We ran r2SCAN+D3(BJ) on W2SSe2Te (space group P3m1) (P3m1 order with 9% unlike pairs) (remark: doubtful: a label or description may not fit the structure that was computed) and found that its energy difference ΔE with respect to the P3m1 arrangement having 22% dissimilar-atom pairs is -4.350 meV/atom.